DFT results

Mg7HgO8 [Pmmm]
functional: r2SCAN
electron effective mass m*: 0.40 m₀

CaSbAsO6 [No. 149]
functional: mBJ
electron effective mass m*: 0.59 m₀

Ca2CdSe3 [No. 71]
functional: r2SCAN
electron effective mass m*: 0.30 m₀

Cs2Rb2TeHI [No. 44]
functional: PBEsol+D3(BJ)
electron effective mass m*: 0.44 m₀

Sr2MgSbAs [Cmc21]
functional: PBEsol
electron effective mass m*: 0.30 m₀

Rb3Tl2InO6 [No. 12]
functional: TASK
electron effective mass m*: 0.40 m₀

Zn5Se3Te2 [R3m]
functional: HSE06
electron effective mass m*: 0.13 m₀

SrGa2O4 [P21]
functional: GAM
electron effective mass m*: 0.36 m₀

CsMg4PAs2 [No. 123]
functional: PBEsol
electron effective mass m*: 0.33 m₀

ordered Sc0.5In0.5N [No. 51]
functional: PBEsol
electron effective mass m*: 0.24 m₀

Mg2CdZnTe4 [No. 82]
functional: LDA
electron effective mass m*: 0.11 m₀

caesium hexachloroniobate(V) [No. 148]
functional: PBEsol
remark: doubtful
electron effective mass m*: 1.78 m₀